Compound  Space group  Theory  Rigidity modulus [GPa]  Young's modulus [GPa]
half-Heusler HfPtGe  F-43m  r²SCAN  67.9  179
CuPt7Sn8Te8  P1  r2SCAN+rVV10  48  124
ordered Hf0.5Ti0.5Tc  No. 225  r²SCAN  77  205
Al2 Cu2 Sr1  No. 139  r²SCAN  36.3  91.9
K2 O9 Ti4  No. 12  r2SCAN+rVV10  41  106
Cu1 Se4 Tl2 V1  No. 5  r2SCAN+rVV10  9  25
As2 Hf1 O7  No. 4  r²SCAN  28  69
Au2 Mg1 Mn3 Te12  No. 4  r²SCAN  19  49
Ga1 La3 Te2  No. 70  r2SCAN+rVV10  29  73
MgZnS2  I-42d  r²SCAN  27  71
Co1 I2 O6  No. 143  r2SCAN+U  23  57
HgAs2O6  P-31m  r2SCAN+D4  47  127
Hf1 Hg1 N2  No. 166  r2SCAN+rVV10  48  133
N4 Sc1 Ta3  No. 164  r²SCAN  174  443
MgTi3Zn2Ga10  P4/mmm  r²SCAN  52  132
Zr2SiAsS2  P-4m2  r²SCAN  60  156
Hf1 Ni1 P1  No. 62  r²SCAN  97  251
Al1 Ba1 O6 Sr1 Ta1  No. 129  r²SCAN  111  276
AgSbS2  Pnma  r2SCAN+rVV10  13  34
Ba2 Eu1 Zn2  No. 139  r²SCAN  11  28
Ni1 O4 Zn2  No. 91  r2SCAN+U  71  188
N6 Pt19 Ti13  No. 221  GGA-PBEsol  108  284
NiPt2Si6  P-3m1  r²SCAN  29  81
Br2 Ca2 Cl1 F1 I1 Li1  No. 2  r2SCAN+rVV10  6  17